Computed values

At the HSEsol level, the (100) scandium(III) telluride surface (space group No. 70) (4.1 Å film) shows a calculated energy band gap of 1.56 eV.